r²SCAN on HSE06 geometries run on tetragonal SrTiO3 (I4/mcm), Ag on Ti's site, charge -2, spin 1/2, about Ci symmetry, nucleus: Sr with 12 O at 2.54 to 3.13 Å, 3.41 Å from the atom with the most spin, mean of 4 alike (remark: some of the distortion may be the host's own; the isotropic part lacks core polarization) finished: a_iso(⁸⁷Sr) = 0.94 MHz, ⁸⁷Sr anisotropic hyperfine coupling b (A∥ = a + 2b) = -0.02 MHz